[DFT (PBEsol)] Mg2ZrTiO6 (magnesium zirconium titanium oxide) in No. 14 (remark: doubtful): mean electron mass = 1.11 m_e
[DFT (PBEsol)] In8GaBi2 intermetallic in No. 71, (001) facet, 8.1 Å film: surface energy = 0.51 J/m2
[SevenNet-0 (machine-learned potential)] Ta3Co intermetallic in No. 223, Ti_Ta center, 1 in 24: substitution energy = -0.20 eV
[DFT (PBEsol)] Ta5Mo intermetallic in No. 164, Mn_Mo center, 1 in 6: substitution energy = 0.39 eV
[HSE06 hybrid DFT] O9PbSi4 in No. 188: computed band gap = 4.79 eV
[DFT-LDA] CN6Nb5V2 in No. 156 (remark: doubtful: it includes the strain energy of another functional's geometry): energy of formation = -1.33 eV/atom
[r2SCAN meta-GGA] Mg3TiNi4 intermetallic in No. 123: density of states within about 0.4 eV of the Fermi level = 0.582 states/eV per atom
[HSE06 hybrid DFT] Cd3S3Te4Zn4 in No. 160, Se_S center (site 2 of 3), 1 in 9: computed widest gap near the Fermi level = 0.782 eV, computed gap between filled and empty levels = 0.782 eV
[r2SCAN meta-GGA] RuCo4Ni3 intermetallic in No. 25, (110) facet, 4.1 Å film: density of states within about 0.2 eV of the Fermi level = 0.853 states/eV per atom, spin polarisation near the Fermi level = -56.12 %, largest spin moment on one atom = 2.120 μB
[r2SCAN meta-GGA] SrAg2GaSi (strontium silver gallium silicide) in No. 107: density of states within about 0.2 eV of the Fermi level = 0.354 states/eV per atom, shear modulus (Hill average) = 33.52 GPa, Young's modulus (Hill average) = 86.73 GPa, elastic constant C11 = 126.8 GPa, elastic constant C12 = 21.48 GPa, elastic constant C13 = 55.83 GPa
[WC] CoPd2Al3 in P4/mmm: density of states within about 0.4 eV of the Fermi level = 0.416 states/eV per atom, spin polarisation near the Fermi level = 4.40 %, largest spin moment on one atom = 0.475 μB
[r2SCAN meta-GGA] Ag2CdGeSe2Te2 in C2, Mg substituting for Ag, 1 in 8: lattice constant a = 13.76 Å, lattice constant b = 6.178 Å, lattice constant c = 6.148 Å, mean distance from the doped site to its 4 nearest neighbours = 2.699 Å, change in volume per atom = 0.954 %
[AM05] Au2CuAg5 intermetallic in No. 139 (remark: doubtful: it includes the strain energy of another functional's geometry): energy of mixing from AuCu3 and AuAg3 in the Pm-3m structure = 36.03 meV/atom
[r2SCAN+SOC] Zr4Co7Ge6 (zirconium cobalt germanide) in No. 229, Ni_Co center (6-fold site), 1 in 14: density of states within about 0.4 eV of the Fermi level = 0.549 states/eV per atom
[rVV10] Hf4STe9Zr in No. 8, 2D slab, 2 layers: cleavage energy = 0.42 J/m2
[HSE06 hybrid DFT] Sc4RhInGa2 intermetallic in No. 166, (10-10) facet, 6.8 Å film: density of states within about 0.2 eV of the Fermi level = 0.462 states/eV per atom